First-principles data

Compound, Symmetry, System, Method, Remark, Result
Cr3Se4, P-1, "neutral Se vacancy (4-fold site), 28-atom cell", MS0, -, density of states within about 0.4 eV of the Fermi energy 0.307 states/eV per atom; net spin magnetisation per cell 0.021 μB; largest local spin magnetic moment μ_spin 3.457 μB
Sn2HgS3, I4/mmm, "neutral Sn-on-S antisite (next to 4 Hg and 2 Sn), 30-atom cell", vdW-DF-C09, -, density of states within about 0.4 eV of the Fermi energy 0.233 states/eV per atom
NiAs-type AlAs, P63/mmc, "Bi substituting for Al, 4.17% Bi", DFT-LDA, -, density of states within about 0.4 eV of the Fermi energy 0.246 states/eV per atom
InSbSe4, P2/m, "Br substituting for Se (next to 2 In, 1 Sb and 1 Se), 1 in 16", SCAN+rVV10, doubtful: it relaxed to a cell whose proportions differ from the given one's by over 8%, density of states within about 0.4 eV of the Fermi energy 0.243 states/eV per atom
tetragonal Ti2Pt9In, P4/mmm, "neutral titanium vacancy, 24-atom cell", optB88-vdW, -, density of states within about 0.4 eV of the Fermi energy 0.656 states/eV per atom
tetragonal Nb3VIr4, I4/mmm, -, DFT (PBEsol), -, density of states within about 0.4 eV of the Fermi energy 0.910 states/eV per atom; enthalpy of mixing ΔH_mix from the P4/mmm end members NbIr and VIr 20.83 meV/atom
monoclinic ordered CaMg5Al0.5Ga1.5, C2, -, BEEF-vdW, -, density of states within about 0.4 eV of the Fermi energy 0.385 states/eV per atom
monoclinic Ti2Ir13Rh, Cm, close pair, optB88-vdW, -, density of states within about 0.4 eV of the Fermi energy 0.769 states/eV per atom
Be12Fe, I4/mmm, "neutral Fe-on-Be antisite (12-fold site), 52-atom cell", DFT (PBEsol), -, density of states within about 0.4 eV of the Fermi energy 0.241 states/eV per atom; electron spin polarization in an energy window around E_F -19.42 %; net spin magnetisation per cell 2.059 μB; largest local spin magnetic moment μ_spin 1.080 μB
D03 triiron aluminide, -, "gallium on the iron site (next to 8 Fe), 16.7% Ga", PBEsol+SOC, "doubtful: the cells may differ in a second way, such as a distortion that only some of them made, so their differences needn't come from the stated change", density of states within about 0.4 eV of the Fermi energy 1.032 states/eV per atom; net spin magnetisation per cell 9.741 μB; largest local spin magnetic moment μ_spin 2.505 μB
hexagonal BaAuO2, P63/mmc, "sulfur on the oxygen site, 1 in 16", r2SCAN meta-GGA, -, density of states within about 0.4 eV of the Fermi energy 1.117 states/eV per atom
rhombohedral Mn3CrFe3Co4Si5, R3m, -, r2SCAN meta-GGA, doubtful, density of states within about 0.4 eV of the Fermi energy 0.465 states/eV per atom; electron spin polarization in an energy window around E_F 60.81 %; largest local spin magnetic moment μ_spin 2.985 μB; enthalpy of mixing ΔH_mix from the R3m end members Mn3Cr5Fe3Si5 and Mn3Fe3Co5Si5 2.144 meV/atom
rhombohedral ordered Hf0.6Zr0.2Ti0.2N, R3m, -, OFR2, -, density of states within about 0.4 eV of the Fermi energy 0.331 states/eV per atom
tetragonal U3Si (triuranium silicide), I4/mcm, "germanium on the silicon site, 12.5% Ge", r2SCAN meta-GGA, -, density of states within about 0.4 eV of the Fermi energy 1.917 states/eV per atom
rhombohedral Fe7Ni, R-3m, "neutral nickel vacancy, 32-atom cell", OFR2, -, density of states within about 0.4 eV of the Fermi energy 0.905 states/eV per atom; electron spin polarization in an energy window around E_F -3.03 %; net spin magnetisation per cell 70.67 μB; largest local spin magnetic moment μ_spin 2.654 μB
orthorhombic Pt3Pd13, Amm2, -, MS-B86bl, -, density of states within about 0.4 eV of the Fermi energy 1.633 states/eV per atom